Computed values

compound; space group; system; functional; magnetic moment [μB/atom]
Pd2NiCd; Pmm2; spins ferromagnetic; LDA; 0.08